ordered HgAl2Ge0.5Si0.5As4 [Pm, no. 6] was studied in r2SCAN with spin-orbit coupling, where its conduction-band-edge spin splitting calculated with r²SCAN equals 0.000 meV, its linear-in-k spin-splitting parameter of the conduction band edge from r²SCAN equals 0.11 eV Å, its Rashba contribution to the spin texture at the conduction band edge (r2SCAN) equals 66 %, its fraction of the CBM spin texture along a single axis (r2SCAN) equals 78 %, its overall single-axis fraction of the CBM spin texture (r2SCAN) equals 78 % and its valley splitting at the valence band maximum (r2SCAN) equals 0.000 meV. Within r2SCAN meta-GGA, ThMo6Se8 [R-3, no. 148] is found to have a G-modulus of 50 GPa and a Young's modulus E of 126 GPa. The (001) surface of MgMnO4 [P-1] was studied in r2SCAN meta-GGA, where its specific surface energy equals 0.45 J/m^2. a (110)-oriented PdSe surface [P42/mmc, no. 131] (slab: large) was studied in RPBE, where its H adsorption energy (RPBE) equals 0.26 eV, its CO adsorption energy (RPBE) equals -0.65 eV and its E_ads(H) − E_ads(CO) (RPBE) equals 0.91 eV.